[r2SCAN] Hf2Rh5In (Pbam): compression modulus = 209 GPa